DFT results

Compound, Space group, System, Method, Remark, Result
BaS3, P-421m, "(001) surface, slab: large", the study of adsorption in HSE06+D4 (starting from r2SCAN+rVV10's structures), -, adsorption energy ΔE_H calculated with HSE06+D4 0.18 eV
zinc nickel oxide (ZnNi₄O₅), #12, (312̄) face, the study of adsorption in HSE06+D4 (starting from r2SCAN's structures), -, adsorption energy ΔE_H calculated with HSE06+D4 1.01 eV
magnesium hafnium nitride (MgHf₅N₆), #12, (131) face, the study of adsorption in HSE06+D4 (starting from r2SCAN's structures), -, adsorption energy ΔE_H calculated with HSE06+D4 -0.68 eV
Sc₂SiS, #63, (010) face, the study of adsorption in HSE06+D4 (starting from r2SCAN's structures), -, adsorption energy ΔE_H calculated with HSE06+D4 0.39 eV
intermetallic Pd₅Sn₂, #72, (110) face, the study of adsorption in HSE06+D4 (starting from r2SCAN's structures), -, adsorption energy ΔE_H calculated with HSE06+D4 -0.71 eV; E_ads of CO (HSE06+D4) -1.57 eV; hydrogen adsorption energy minus CO adsorption energy from HSE06 with the D4 dispersion correction 0.86 eV
dysprosium iron oxide (DyFeO₃), #62, (100) face, the study of adsorption in HSE06+D4 (starting from r2SCAN's structures), -, adsorption energy ΔE_H calculated with HSE06+D4 -0.83 eV; E_ads of CH₃ (HSE06+D4) 0.43 eV; hydrogen adsorption energy minus CH₃ adsorption energy from HSE06 with the D4 dispersion correction -1.25 eV
hafnium tantalum carbide (HfTaC₂), #166, (101̄4) face, the study of adsorption in HSE06+D4 (starting from r2SCAN's structures), -, adsorption energy ΔE_H calculated with HSE06+D4 -0.04 eV; adsorption energy ΔE_S calculated with HSE06+D4 -1.17 eV; ΔE_H* − ΔE_S* at the HSE06-D4 level 1.13 eV
intermetallic Ca₁₃Au₇, #148, (41̄3̄2) face, the study of adsorption in HSE06+D4 (starting from r2SCAN's structures), -, adsorption energy ΔE_H calculated with HSE06+D4 -0.31 eV; E_ads of CO (HSE06+D4) -1.66 eV; hydrogen adsorption energy minus CO adsorption energy from HSE06 with the D4 dispersion correction 1.35 eV
wurtzite-stannite Cu2CdGeS4, Pmn21, (010) surface, the study of adsorption in HSE06+D4 (starting from r2SCAN's structures), -, adsorption energy ΔE_H calculated with HSE06+D4 1.19 eV
Sn2Te3, R-3m, (0001) surface, the study of adsorption in HSE06+D4 (starting from r2SCAN+rVV10's structures), -, adsorption energy ΔE_H calculated with HSE06+D4 0.66 eV
La2IrGa, P21/m, (10-1) surface, the study of adsorption in HSE06+D4 (starting from r2SCAN's structures), -, adsorption energy ΔE_H calculated with HSE06+D4 -0.98 eV; adsorption energy ΔE_S calculated with HSE06+D4 -3.47 eV; ΔE_H* − ΔE_S* at the HSE06-D4 level 2.49 eV
CuBiSbAs, P4/mmm, (001) surface, the study of adsorption in HSE06+D4 (starting from r2SCAN's structures), on one of two sides that nearly tie, adsorption energy ΔE_H calculated with HSE06+D4 0.67 eV
Hf₅Ge₂Sb₂, #64, (100) face, the study of adsorption in HSE06+D4 (starting from r2SCAN's structures), -, adsorption energy ΔE_H calculated with HSE06+D4 -0.97 eV
intermetallic TaAl₂, #141, (116) face, the study of adsorption in HSE06+D4 (starting from r2SCAN's structures), -, adsorption energy ΔE_H calculated with HSE06+D4 -0.666 eV
cesium rhodium arsenide (CsRh₂As₂), #139, (001) face, the study of adsorption in HSE06+D4 (starting from r2SCAN's structures), -, adsorption energy ΔE_H calculated with HSE06+D4 0.68 eV; E_ads of CO (HSE06+D4) -0.43 eV; hydrogen adsorption energy minus CO adsorption energy from HSE06 with the D4 dispersion correction 1.11 eV
barium calcium titanium oxide (BaCaTi₂O₆), #38, "(010) face, slab: large", the study of adsorption in HSE06+D4 (starting from r2SCAN's structures), -, adsorption energy ΔE_H calculated with HSE06+D4 -0.01 eV
intermetallic YNi₂, #227, (100) face, the study of adsorption in HSE06+D4 (starting from r2SCAN's structures), -, adsorption energy ΔE_H calculated with HSE06+D4 -1.13 eV
orthorhombic Sr₂Ge, #62, (001) face, the study of adsorption in HSE06+D4 (starting from r2SCAN's structures), at this coverage, adsorption energy ΔE_H calculated with HSE06+D4 -0.06 eV
intermetallic ThMgAu₂, #225, (110) face, the study of adsorption in HSE06+D4 (starting from r2SCAN's structures), -, adsorption energy ΔE_H calculated with HSE06+D4 -0.43 eV; E_ads of CO (HSE06+D4) -1.66 eV; hydrogen adsorption energy minus CO adsorption energy from HSE06 with the D4 dispersion correction 1.23 eV
intermetallic Ag₅Au₄Zn₂, #12, (312̄) face, the study of adsorption in HSE06+D4 (starting from r2SCAN's structures), -, adsorption energy ΔE_H calculated with HSE06+D4 -0.06 eV; adsorption energy ΔE_Cl calculated with HSE06+D4 -1.17 eV; ΔE_H* − ΔE_Cl* at the HSE06-D4 level 1.11 eV
lanthanum rhodium silicide (LaRh₅Si₂), #71, (103) face, the study of adsorption in HSE06+D4 (starting from r2SCAN's structures), -, adsorption energy ΔE_H calculated with HSE06+D4 -0.97 eV; E_ads of CO (HSE06+D4) -2.53 eV; hydrogen adsorption energy minus CO adsorption energy from HSE06 with the D4 dispersion correction 1.56 eV
Ba4Nb3O10, I4/mmm, (001) surface, the study of adsorption in HSE06+D4 (starting from r2SCAN's structures), -, adsorption energy ΔE_H calculated with HSE06+D4 -0.15 eV
intermetallic Ta₅Mo₁₁, #6, (101̄) face, the study of adsorption in HSE06+D4 (starting from r2SCAN's structures), on one of two sides that nearly tie, adsorption energy ΔE_H calculated with HSE06+D4 -1.13 eV
LaMgNi2, Pnma, (001) surface, the study of adsorption in HSE06+D4 (starting from r2SCAN's structures), -, adsorption energy ΔE_H calculated with HSE06+D4 -0.66 eV; adsorption energy ΔE_S calculated with HSE06+D4 -2.64 eV; ΔE_H* − ΔE_S* at the HSE06-D4 level 1.98 eV
Pd2Cu5, C2/c, (201) surface, the study of adsorption in HSE06+D4 (starting from r2SCAN's structures), -, adsorption energy ΔE_H calculated with HSE06+D4 -0.38 eV; E_ads of CO (HSE06+D4) -1.44 eV; hydrogen adsorption energy minus CO adsorption energy from HSE06 with the D4 dispersion correction 1.06 eV
scandium hafnium antimonide (ScHfSb), #139, (001) face, the study of adsorption in HSE06+D4 (starting from r2SCAN's structures), -, adsorption energy ΔE_H calculated with HSE06+D4 -0.164 eV
CdIn4Sb4Se, R3m, (11-20) surface, the study of adsorption in HSE06+D4 (starting from r2SCAN+rVV10's structures), -, adsorption energy ΔE_H calculated with HSE06+D4 0.72 eV
K₅GeAs₃, #62, (100) face, the study of adsorption in HSE06+D4 (starting from r2SCAN's structures), at this coverage, adsorption energy ΔE_H calculated with HSE06+D4 0.30 eV; ΔE_H* − ΔE_S* at the HSE06-D4 level 1.75 eV
lanthanum palladium phosphide (LaPd₅P₂), #71, (103) face, the study of adsorption in HSE06+D4 (starting from r2SCAN's structures), -, adsorption energy ΔE_H calculated with HSE06+D4 -0.79 eV; adsorption energy ΔE_S calculated with HSE06+D4 -1.39 eV; ΔE_H* − ΔE_S* at the HSE06-D4 level 0.59 eV
β-Mn-type Al₂Mo₃C, -, (110) face, the study of adsorption in HSE06+D4 (starting from r2SCAN's structures), -, adsorption energy ΔE_H calculated with HSE06+D4 -1.03 eV
titanium gallium germanide (Ti₆GaGe), #187, (0001) face, the study of adsorption in HSE06+D4 (starting from r2SCAN's structures), on one of two sides that nearly tie, adsorption energy ΔE_H calculated with HSE06+D4 -1.60 eV
Mg2ZnO3, Immm, (130) surface, the study of adsorption in HSE06+D4 (starting from r2SCAN's structures), -, adsorption energy ΔE_H calculated with HSE06+D4 1.365 eV